Simulation summary

At the r2SCAN level, tetragonal Ti<sub>4</sub>Mn<sub>3</sub>Fe (I4/mmm, No. 139) (-1.6% [001] uniaxial strain) shows a density of states N(E) averaged over approximately E<sub>F</sub> ± 0.4 eV of 1.061 states/eV per atom, a ΔE vs. the undeformed cell of 3.531 meV atom⁻¹ and a σ (uniaxial, tension positive) of -5.201 GPa.